First-principles data

formula & case & theory & remark & result \\
\hline
4H-CSi & interstitial Ti diffusion, doubly positive, unpaired electrons: 2 & RPA+ on HSE06's orbitals & this method missed its lab check & migration energy within the (0 0 1) plane 3.27 eV \\
pyrochlore O₇Ti₂Y₂ & O diffusion via vacancies, ion charge: -2, path: the easiest & r2SCAN on a learned potential's paths & - & activation energy for migration 0.31 eV \\
rutile O₂Sn & O-vacancy-assisted migration of O-site F, triply positive & HSE06 & The guest and the vacancy have formal charges of one sign, so they may repel, and be kept together only by the definition & E_m (3D) 1.50 eV; highest transition state energy for dopant hopping 0.95 eV \\
MgO & Ni migration by the interstitial mechanism, rock-salt, charge 0 & r2SCAN & this method missed its lab check & E_m (3D) 0.57 eV \\
GaP & Ga-vacancy-assisted migration of Ga-site Sc, triply negative & HSE06 & - & E_m (3D) 2.16 eV; highest transition state energy for dopant hopping 0.37 eV \\
diamond-cubic C & interstitial vanadium diffusion, net charge 0, unpaired electrons: 1 & r2SCAN & - & E_m (3D) 2.11 eV \\
anatase O₂Ti & interstitial Ag diffusion, doubly positive, unpaired electrons: 1 & r2SCAN & - & E_m (3D) 0.98 eV \\
zinc-blende AsB & interstitial Mn diffusion, net charge 0, unpaired electrons: 3 & r2SCAN & this method missed its lab check & E_m (3D) 1.84 eV \\